Simulation summary

When the protonolysis reaction Al(CH3)(OH)Cl(g) + H2O(g) → Al(OH)2Cl(g) + CH4(g) is calculated with ωB97M-V//ωB97X-D3(BJ), the ΔH_rxn at 298 K is -123.3 kJ mol⁻¹, the molar Gibbs energy change on reaction at 100 °C and a pressure of 1 bar is -116.6 kJ mol⁻¹, the molar Gibbs energy change on reaction at 200 °C and a pressure of 1 bar is -115.1 kJ mol⁻¹, the molar Gibbs energy change on reaction at 300 °C and a pressure of 1 bar is -113.5 kJ mol⁻¹ and the molar Gibbs energy change on reaction at 400 °C and a pressure of 1 bar is -112.0 kJ mol⁻¹.
We ran r2SCAN on an In atom (neighbours O at 2.01, 2.11, 2.16, 2.17 and 2.22 Å; nearest metal Ga at 2.93 Å; 5.87 Å from the defect) at an O vacancy holding one H (charge 0; as H on metal; the missing O was bonded to 1 In, 1 Ga and 1 Zn; nearest metals Ga at 1.7 Å, Zn at 2.2 Å, In at 2.3 Å, Ga at 2.8 Å and Ga at 3.3 Å) in InGaZnO4 in a low-density amorphous state at 5.53 g/cm³ (remark: not checked against measurements; a learned potential made the glass; it may ionize in a larger cell; this method's Ga and In couplings were 30 to 70% too small in two measured radicals; the isotropic part lacks core polarization; this form is never the stable one in HSE06) and found that its Fermi contact term for ¹¹⁵In is 221 MHz, its principal value of A(¹¹⁵In) with the smallest magnitude is 218 MHz, its principal value of A(¹¹⁵In) with the second-largest magnitude is 218 MHz and its largest-magnitude eigenvalue of the In-115 hyperfine matrix is 226 MHz.
We ran DD-PBE0 on HSE06 geometries on Y_Al-Zr_Al in 2H-AlN (charge -1, spin 1, about Cs symmetry, nucleus: Y with 5 N at 2.18 to 2.87 Å, part of the defect, 2.89 Å from the atom with the most spin) (remark: hardly checked against measurements for such a metal; sensitive to the k-mesh; the orbital term is left out, and may be large; the isotropic part lacks core polarization) and found that its isotropic HFCC of ⁸⁹Y is -9.20 MHz and its anisotropic ⁸⁹Y hyperfine parameter b (A∥ = a + 2b) is 2.48 MHz.
When charge-compensated Ca-doped tetragonal Hf0.5Zr0.5O2 (P42/nmc) with Ca on 6.25% of cation sites and vacancies on 3.12% of O sites (clamped to the polar phase's (001) plane at -2% biaxial strain, in its own lowest orientation, one quasi-random Hf15Zr15Ca2O62 cell) is calculated with r2SCAN+rVV10 (remark: this method missed its lab check; the tetragonal cell is distorted, and is tetragonal only on average), the ΔE relative to the polar Pca2_1 film is -22.3 meV per formula unit.
We ran ωB97M-V with measured sublimation enthalpies on the reaction Ir(cod)Cp(g) + 2 chd(g) → Ir(s) + 3 C6H6(g) + 7/2 C2H2(g) + 4 H2(g) (chd: 1,3-cyclohexadiene, cod: 1,5-cyclooctadiene) (remark: this method missed its lab check) and found that its enthalpy of reaction at 298 K is 6.75 eV.
When the reaction Al(CH3CH(CH2)CH3)(acac)* → Al(acac)* + CH3CH(CH2)CH3* on Al-terminated Ni2Al3(10-11) (acac: acetylacetonate) is calculated with RPBE//rev-vdW-DF2, the activation barrier relative to the adsorbed reactant is 1.20 eV.
We ran DD-r2SCAN on O_F-V_F in fluorite CaF2 (in its lowest form at each charge) (remark: the supercell may bias an open shell's anisotropy; not checked against measurements) and found that its lowest principal value of the defect elastic dipole, q = +1, Fermi energy at the valence-band maximum (expansion positive) is 1.2 eV, its middle of the three eigenvalues of the elastic dipole P, charge state q = +1, Fermi level pinned at the VBM, P > 0 for expansion is 2.0 eV and its highest elastic dipole principal value for the defect with charge +1, Fermi level at the top of the valence band (expansion positive) is 2.4 eV.
When an O atom (bonded to 2 In and 1 Ga; to 3 In and 1 Ga without the defect; 2.90 Å from the defect) at an O vacancy (charge 0; the missing O was bonded to 2 In and 1 Ga; nearest metals In at 1.7 Å, In at 1.9 Å, Ga at 2.0 Å, In at 3.6 Å and In at 3.8 Å) in amorphous ternary oxide containing indium and gallium in a mole ratio of 2 to 1 is calculated with LAK on r2SCAN geometries (remark: such values missed their lab check; a learned potential made the glass), the ¹⁷O C_Q is 3.23 MHz.
We ran transition-state theory on rev-vdW-DF2//r2SCAN+rVV10 on the reaction O-H* + Ta(NtBu)(NMe2)3 → O-Ta(NtBu)(NMe2)2* + HNMe2 (first ligand exchange) on α-cristobalite SiO2(101) slab with 4.9 single Si–OH groups per square nanometer of surface (1.63 nm² cell) (remark: r2SCAN+rVV10 missed its lab check on barriers; a barrierless path may exist; a lower path may exist) and found that its log10 of the rate constant (s⁻¹) for reaction from the adsorbed state at 100 °C is 11.6, its log10 of the rate constant (s⁻¹) for reaction from the adsorbed state at 200 °C is 11.7, its log10 of the rate constant (s⁻¹) for reaction from the adsorbed state at 300 °C is 11.9 and its log10 of the rate constant (s⁻¹) for reaction from the adsorbed state at 400 °C is 11.9.
We ran HISS on interstitial O near the interfaces of the Si(001)/SiO2/Hf0.5Zr0.5O2 stack (1.5 Å into the amorphous SiO2 from interface 2, the first interface of SiO2 with Hf0.5Zr0.5O2, bonded to 1 O + 1 Si at charge 0, bonded to 2 Si at charge -2) (remark: one site in one model; a metastable level in HSE06; the defect moves or rebonds away from this site; its depth differs with its charge; the same calculation in HSE06 missed its lab check) and found that its E(0/-1) − E_V, with E_V of Si is 0.16 eV.
When Ag on Mg's site in MgO (space group Fm-3m) (net spin 1 μB at charge 0 and 0 μB at charge -1) is calculated with DD-r2SCAN (remark: such values missed their lab check), the full width at half maximum of the emission band at 0 K for electron capture at charge 0 is 0.77 eV and the luminescence band width at 0 K for capture of a hole by the defect with charge -1 is 0.67 eV.
When titanium interstitial in amorphous Ga2O3 (charge +4, Fermi level at mid-gap, mean over cells' lowest sites) is calculated with r2SCAN (remark: not checked against measurements; a learned potential made the glass), the formation energy in the Ti-rich limit (bulk Ti reference) is -6.81 eV and the solution energy relative to a free Ti atom is -11.45 eV.
When a Ga atom (bonded to 5 O; 4.00 Å from the defect) at an O vacancy with one H 2.4 Å away (charge -1; as H on metal; the missing O was bonded to 3 Ga; the metals nearest to the vacant site are Ga at 1.4 Å, Zn at 2.0 Å, Ga at 2.3 Å, Zn at 3.0 Å and Ga at 3.2 Å) in amorphous 1:2:1 indium-gallium-zinc oxide is calculated with r2SCAN (remark: such values missed their lab check; a learned potential made the glass; metals trap two of the electrons, and in HSE06 such forms are almost never as stable as charge +1), the ⁷¹Ga quadrupole coupling C_Q (eQV_zz/h) is -26.8 MHz and the η (EFG) is 0.65.
We ran RPBE on diffusion of the interstitial O along the coincidence interface of IrAl(110) with O-terminated α-quartz SiO2(0001) (matched at 10:6 surface cells, rotated by 0°, SiO2 strained by 1.4% and -0.6%) (remark: the same calculation in r2SCAN missed its lab check; an idealized interface; metastable, as the host can rebuild around the defect) and found that its point-defect segregation energy from bulk IrAl (negative if exothermic) is -3.34 eV.
We ran PBEsol on HSE06 geometries on Nb_Zr-Si_Zr in monoclinic ZrO2 (charge -1, spin 1, about C1 symmetry, nucleus: Zr with 7 O at 2.07 to 2.26 Å, 3.45 Å from the atom with the most spin) (remark: not checked against measurements) and found that its ⁹¹Zr quadrupole coupling constant C_Q is -19.5 MHz.
When interstitial H near the interface of Al2O3 on cation-terminated In0.5Ga0.5As(001) (4.4 Å into the amorphous Al2O3 from interface 1, the upper cation-terminated (001) face of In0.5Ga0.5As against Al2O3, bonded to 1 O at charge +1, bonded to 1 Al at charge -1) is calculated with HSE06 (remark: one site in one model), the total spin moment in charge state 0 is 1 μB, the Q(H) from IAO analysis, charge state 0 is 0.05 e and the Hirshfeld spin moment of the H atom carrying the most spin, charge state 0 is 0.75 μB.
When an O atom (bonded to 1 Ga and 2 Zn; 3.90 Å from the defect) at an O vacancy holding one H (charge -1; as H on metal; the missing O was bonded to 2 In and 2 Zn; nearest metals Zn at 1.7 Å, Zn at 2.0 Å, In at 2.1 Å, In at 2.1 Å and In at 3.1 Å) in amorphous In-Ga-Zn oxide (In:Ga:Zn = 1:1:2) is calculated with HSE06 on r2SCAN geometries (remark: such values missed their lab check; a learned potential made the glass; it may ionize in a larger cell; metals trap two of the electrons, and in HSE06 such forms are almost never as stable as charge +1), the ¹⁷O C_Q is 4.76 MHz.
We ran LAK on r2SCAN geometries on an O atom (bonded to 2 In and 2 Ga; 3.30 Å from the defect) at interstitial H (charge -1; as a hydroxyl; nearest metals Zn at 2.4 Å, In at 2.5 Å, In at 2.5 Å, Ga at 2.7 Å and Ga at 2.7 Å) in amorphous 2:3:1 indium-gallium-zinc oxide (remark: such values missed their lab check; a learned potential made the glass; metals trap two of the electrons, and in HSE06 such forms are almost never as stable as charge +1) and found that its ¹⁷O C_Q is 2.33 MHz.
We ran PBEsol (partly with r2SCAN force constants) + T-matrix and Boltzmann transport on the Mn_i defect in zinc-blende GaAs (charge +2, 5 unpaired electrons, no free-carrier scattering, 1e20 defects/cm³) (remark: the same calculation in r2SCAN missed its lab check on dopants that give free carriers; the defect's scattering is probably a little low; leaves out scattering by the defect's spin or reorientation) and found that its phonon thermal conductivity k_ph at 300 K for a Casimir length of 20 nm is 5.00 W/m·K, its phonon thermal conductivity k_ph at 300 K for a Casimir length of 100 nm is 9.97 W/m·K and its phonon thermal conductivity k_ph at 300 K for a Casimir length of 1000 nm is 18.2 W/m·K.
When titanium interstitial at the 30° Shockley partial in Ge (space group Fd-3m) (Burgers vector 1/6⟨112⟩, line along ⟨110⟩, glide plane (111), core structure: glide set, with its core atoms paired along the line, one defect per 16.1 Å of line) is calculated with r2SCAN, the Ti nearest-neighbour distance at the dislocation core (q = 0) is 2.47 Å, the net atomic charge of Ti at the dislocation core from Löwdin population analysis, charge state 0 is 0.72 e, the Hirshfeld moment on the Ti atom at the dislocation core (q = 0) is 1.21 μB, the lowest-energy site to core center distance (q = 0) is 1.7 Å and the percentage excess in Voronoi volume, in the pristine core, at its preferred site in charge state 0 is 0.7 %.
We ran r2SCAN+rVV10 on the etch step CHF3(g) → CHF2 (on 1 P) + F (on 1 In) (CHF3 breaking its C-F bond) on bare InP(110) (1.47 nm² cell) and found that its change in zero-point energy from the adsorbed state to the transition state is -0.05 eV, its zero-point energy correction to the transition-state energy, relative to the separated reactants is -0.04 eV, its change in zero-point energy on adsorption, before reaction is 0.01 eV and its difference in zero-point vibrational energy between the product and the separated reactants is -0.02 eV.
We ran TASK on an O vacancy with added N near the interface of amorphous Al2O3 on β-Ga2O3(-201) (0.7 Å into the amorphous Al2O3 from interface 2) (remark: one site in one model; a metastable level in HSE06; the defect moves or rebonds away from this site; includes a wider rearrangement of the stack; an unsure charge correction; the same calculation in HSE06 missed its lab check) and found that its charge transition level (CTL) +4/+3 with the β-Ga2O3 VBM set to zero is 1.06 eV.
When Al(N(CH3)2)2Cl adsorbed on Al/Cu-terminated η2-CuAl(001) (axes b < c < a) is calculated with rev-vdW-DF2, the change in zero-point energy upon adsorption is 0.06 eV, the change in work function due to adsorption of one adsorbate per 1.23 nm² is 0.07 eV and the ω_max of the adsorbate (harmonic) is 3013 1/cm.
When an H atom (of a hydroxyl; nearest O at 1.007 and 1.55 Å; its O has Ga at 1.91 Å (which has 5 O), Ga at 1.95 Å (3 O)) at interstitial H (charge -1; as a hydroxyl; nearest metals Ga at 2.4 Å, Ga at 2.5 Å, Ga at 2.6 Å, Ga at 2.6 Å and Ga at 2.9 Å) in amorphous ternary oxide containing gallium and zinc in a mole ratio of 5 to 1 is calculated with HSE06 on r2SCAN geometries (remark: such values missed their lab check, which had only other elements; a learned potential made the glass; metals trap two of the electrons; includes a lasting rearrangement of the glass), the C_Q (e²qQ/h) of ²H is 0.172 MHz and the η (EFG) is 0.19.